Crystal, Symmetry, Theory, Remark, Calculated electronic band gap [eV]
HoCu₃I₆, Pmn2₁, hybrid DFT (HSE06), 4f levels left out, 2.95
Tl₂Ag₂ThTe₄, C2/m, r²SCAN+rVV10, -, 1.02
Li₃CuGeS₄, P4̄2m, hybrid DFT (HSE06), -, 1.38
RuP₃, Pnma, DFT (r2SCAN), -, 0.00